First-principles data

formula; symmetry; functional; largest orbital moment on one atom, in size [μB]
Mn₂Sc; Fd-3m; PBEsol+SOC; 0.005